Calculated properties

| formula | method | interface energy [J/m^2] |
|---|---|---|
| ZrC/Si(001) stack | r2SCAN | 1.20 |